Formula & Space group & System & experiment & Functional & Remark & Result \\
\hline
KIBr2 & P63/mmc & - & - & DFT (LDA) & without LO-TO splitting & highest-frequency Γ mode without LO–TO splitting 217 cm-1 \\
wurtzite MgSe & P63mc & -4.5% biaxial strain in the (10-10) plane & unstrained MgSe (cubic): density = 4.2 g/cm³; unstrained MgSe (hexagonal, P63mc): a = 4.145, c = 6.723 Å & DFT-HSE06 & - & unit-cell edge length c 6.507 Å; ρ$_{calc}$ 3.403 g/cm^3; mean NN distance 2.542 Å; shortest Mg–neighbor distance in the first coordination shell 2.542 Å; maximum first-shell Mg–neighbour separation r$_{max}$ 2.565 Å; strain component in the direction normal to (10$\bar{1}$0) 4.744 % \\
KAuSi$_2$ & P4/mmm, tetragonal & - & - & SevenNet-0 (machine-learned potential) & - & volume 39.4 Å³ per atom \\
NbAu5 & Cmmm & -0.8% uniaxial strain along [001] & - & DFT-PBEsol & without LO-TO splitting & highest-frequency Γ mode without LO–TO splitting 171 cm-1 \\
LaYGaAl & Amm2, orthorhombic & - & - & DFT (LDA) & - & DOS near E$_F$ (about ±0.2 eV) 0.887 states/eV per atom; avg. Fermi velocity v$_F$ 2.350 10⁵ m/s \\
MgCdSi$_2$P$_4$ & I$\bar{4}$, tetragonal & - & - & r2SCAN+D3(BJ)-ATM & - & relative permittivity ε$_r$ (electronic contribution, averaged over directions) 8.636; static refractive index n(0) averaged over directions 2.939 \\
Rb$_2$ZrBr$_5$I & I4mm, tetragonal & - & - & r2SCAN+rVV10 & - & computed lowest direct bandgap 2.710 eV \\
MgHfRuPt & F$\bar{4}$3m, cubic & - & - & AM05 & - & volume 16.0 Å³ per atom \\
MgHgBeS$_3$ & Imm2, orthorhombic & - & - & DFT (LDA) & - & hole conductivity effective mass (directional harmonic mean) 0.443 m_0 \\
HfTi$_2$Ag$_2$NiAl$_3$ & Amm2, orthorhombic & - & - & DFT-HSE06 & - & volume 16.3 Å³ per atom \\
1T-HfS2 & P-3m1 & - & - & rev-vdW-DF2 & - & volume 22.2 Å³ per atom \\
Pb$_3$Si$_4$Ge$_7$ & R3m, rhombohedral & - & - & DFT-PBEsol & - & softest optical mode frequency at q = 0 (negative if unstable) 21.52 cm-1 \\
CdPb3Ga4O10 & P1 & - & - & DFT-PBEsol & - & formation energy -1.48 eV atom⁻¹ \\
TiNbPd4 & Cmmm & - & - & PET-MAD-S 1.6 (machine-learned potential) & - & highest Γ-point phonon frequency of the simulation cell 251.2 cm-1 \\
MgTiPd$_2$ & Immm, orthorhombic & - & - & EAM (force field) & - & highest Γ-point phonon frequency of the simulation cell 326.0 cm-1 \\
LiBiOSe & P4/nmm, tetragonal & - & - & TASK & doubtful & hole conductivity effective mass (directional harmonic mean) 0.818 m_0 \\
InFeB2O6 & R-3 & - & - & DFT-r2SCAN & not the ground state & maximum site-projected spin moment 4.134 μ_B \\
MoMn$_3$Ge$_2$C$_2$ & P3m1, trigonal & - & - & DFT-PBEsol & - & DOS near E$_F$ (about ±0.2 eV) 0.602 states/eV per atom; spin polarisation near the Fermi level -33.56 %; Hill-averaged shear modulus G$_H$ 90.91 GPa; Young's modulus (Voigt–Reuss–Hill average) 237.6 GPa; second-order elastic constant C$_{11}$ 304.1 GPa; second-order elastic constant C$_{12}$ 133.0 GPa \\
Si$_2$CSn & Fmm2, orthorhombic & (010) in-plane biaxial strain of +3%, no out-of-plane cell relaxation & - & HISS & - & computed electronic band gap 0.58 eV \\
In$_4$N$_2$PBi & P3m1, trigonal & - & - & DFT-HSE06 & - & DOS near E$_F$ (about ±0.2 eV) 0.187 states/eV per atom \\
A15 V3Sn & Pm-3n & -0.5% uniaxial strain along [110] & - & PET-MAD-S 1.6 (machine-learned potential) & without LO-TO splitting & highest-frequency Γ mode without LO–TO splitting 264 cm-1 \\
KNaLi$_2$Be$_4$Sb$_3$P & Cm, monoclinic & - & - & PET-OMAD-S (machine-learned potential) & doubtful: the cell and its end members may not have kept one structure & formation energy referenced to the C2/m phases of KNaLi$_2$Be$_4$P$_4$ and KNaLi$_2$Be$_4$Sb$_4$ 16.90 meV/atom \\
LiBaBi & P4/nmm, tetragonal & - & - & SevenNet-l3i5 (machine-learned potential) & - & second-order elastic constant C$_{44}$ 12.18 GPa; Poisson's ratio (Voigt–Reuss–Hill average) 0.332; polycrystalline longitudinal sound velocity 2.689 km s⁻¹; transverse elastic wave velocity in the polycrystal 1.349 km s⁻¹; Debye temperature Θ$_D$ from the average sound velocity 139.5 K \\
LiNbO$_2$ & R3m, rhombohedral & - & - & DFT-r2SCAN & - & lattice parameter along the a axis 2.896 Å; unit-cell edge length c 15.90 Å; ρ$_{calc}$ 5.687 g/cm^3; mean NN distance 2.107 Å; mean nearest-neighbour (NN) distance of lithium for a coordination number of 6 2.132 Å \\
MoAu$_5$ & Cmmm, orthorhombic & - & - & r2SCAN+rVV10 & not the ground state & net magnetization 0.50 μB per atom \\
TiSiO4 & I-4m2 & on the lattice of TiGeO4 & - & DFT-PBEsol & - & computed electronic band gap 2.14 eV \\
HgCP$_2$ & P2$_1$/c, monoclinic & - & - & DFT-HSE06 & - & computed electronic band gap 1.13 eV \\
Hf$_3$SiO$_8$ & Immm, orthorhombic & - & - & DFT (LDA) & - & relative permittivity ε$_r$ (electronic contribution, averaged over directions) 4.660; static refractive index n(0) averaged over directions 2.159 \\
MgHg$_2$S$_3$ & P3m1, trigonal & - & - & PET-OMAD-S (machine-learned potential) & without LO-TO splitting & highest-frequency Γ mode without LO–TO splitting 350 cm-1 \\
SnGeS4 & I-4 & +3% biaxial strain in the (100) plane & - & DFT-HSE06 & without LO-TO splitting & highest-frequency Γ mode without LO–TO splitting 394 cm-1 \\
Ge$_6$SiC & P3m1, trigonal & -1.5% biaxial strain parallel to (0001) & - & DFT-r2SCAN & - & lattice parameter along the a axis 3.756 Å; unit-cell edge length c 12.61 Å; ρ$_{calc}$ 5.132 g/cm^3; mean NN distance 2.248 Å; shortest Si–neighbor distance in the first coordination shell 2.334 Å; maximum first-shell Si–neighbour separation r$_{max}$ 2.382 Å \\
HfZrMo$_3$Cr & R3m, rhombohedral & - & - & r2SCAN-L & - & volume 17.4 Å³ per atom \\